compound; symmetry; system; method; remark; result
initially bare AlN(10-10), after replacing 1.1 N per nm² by 3 Cl each; -; 0.93 nm² cell; r2SCAN+rVV10; -; "mean Bader charge before modification of surface Al bonded to 1 Cl of the added atoms 2.47 e; mean net atomic charge (Bader) after modification, surface Al with 1 added Cl neighbors 2.49 e; mean d(Al–N) of intact back bonds, pre-modification, surface Al receiving 1 added Cl 1.861 Å; ⟨d(Al–N)⟩ of the intact back bonds after modification for surface Al bonded to 1 of the added Cl atoms 1.877 Å"
the gas-phase dissociative electron attachment e⁻ + MoO2H → MoO2 + H⁻; -; -; PBE0-D3(BJ)//ωB97X-D3(BJ); not checked against measurements; thermochemical threshold at 0 K 2.34 eV
gas-phase reaction AlH(CH3)Cl → AlHCl + CH3; -; -; ωB97M-V//PBE0-D3(BJ) in PySCF; not checked against measurements; ΔrH(298 K) 355.5 kJ/mol
(110) face of rutile TiO2 without adsorbates; -; "etch step *Ti + *OH + HCl(g) → *Ti-Cl + H2O(g) (HCl turning OH into H2O; once the site has reacted with 1 HCl), 1.15 nm² cell"; r2SCAN+rVV10; sensitive to the slab's thickness; equilibrium length of the newly formed Ti-Cl bond in the optimized product structure 2.22 Å
the reaction cyclo[C(CHCH2)CHCHCHCHCH]* + O* → cyclo[C(CHCH)CHCHCHCHCH]* + OH* on Mo(111); -; -; optB88-vdW//rev-vdW-DF2; not checked against measurements; energy of reaction with all species adsorbed separately 0.66 eV
a rearranged form of fluorinated monoclinic HfO2(-111), with F, after replacing 1.5 O per nm² by 2 F each; -; 1.31 nm² cell; r2SCAN+rVV10; a rebuilt layer, which a real surface needn't reach; vacuum potential energy step change from the unmodified surface, relative to the deep-slab potential 0.23 eV
β-silicon nitride; P63/m; B dopant on a Si site adjacent to a N vacancy (BSi–VN), charge -1, spin 1/2, on the N site with 3 Si at a mean 1.73 Å, about Cs symmetry, nucleus: B with 3 N at 1.47 to 1.50 Å, part of the defect, 3.37 Å from the atom with the most spin; r2SCAN on HSE06 geometries; "this charge is never the stable one; in a test radical the isotropic part was over 25% off the all-electron value"; "a_iso(¹¹B) 0.65 MHz; A_dip(¹¹B) (A∥ = A_iso + 2A_dip) 0.76 MHz"
interstitial H in a TaN(001)/m-HfO2(001)/TaN(001) stack; -; 1.8 Å from the electrode's outer plane at interface 1, 7.5×10¹³ per cm²; LAK; "one site in one model; includes a wider rearrangement of the stack; only its sign was checked against measurements"; ΔΦB,n (> 0 when the effective work function increases) 0.04 eV
indium(III) phosphide (InP); F-43m; in shear on (110) along [1-10], other stresses relaxed; r2SCAN meta-GGA; -; "shortest In–P bond length at peak stress among bonds present in the unstrained crystal 2.6 Å; largest separation of initially neighbouring indium and phosphorus atoms at the highest stress reached 2.61 Å"
gas-phase reaction Rh(EtCp)(C2H4)2 + H2 → RhH(C2H4)2 + EtCpH; -; -; PBE0-D3(BJ); "not checked against measurements; the saddle lies below the separated products; oxidative addition wasn't searched"; "ΔH^‡ at 298 K for one step, referenced to isolated reactants 156.4 kJ/mol; entropy of activation at 298 K and 1 bar (elementary step, from separated reactants) -109 J/(mol K)"
Ru(0001), with a quarter layer of O in hcp hollows (2×2); -; "surface Ru atom (bonded to O and 9 Ru, and to Cl of the adsorbate; 1.1 Å below the adsorbate-free surface's top heavy atom; one of 3 alike) beside adsorbed atomic Cl, coverage 0.99 per nm²"; r2SCAN+rVV10; -; "length of the Ru–O bond 2.01 Å; minimum Ru–Ru bond length 2.59 Å; largest bond length d(Ru–Ru) 2.83 Å; distance from surface Ru to the bonded Cl atom of the adsorbate 2.48 Å"
IGZO (InGaZnO4); P2/m; N interstitial (N_i), Ga and Zn ordered in rows, charge +2, spin 1/2, about Cs symmetry, nucleus: Zn with 3 O at 1.94 to 1.96 Å, 2.99 Å from the atom with the most spin, mean of 2 alike; PBEsol on HSE06 geometries; -; "zinc-67 nuclear quadrupole coupling constant (NQCC) 36.2 MHz; site spin magnetisation (Voronoi-cell integration) 0.007 electrons"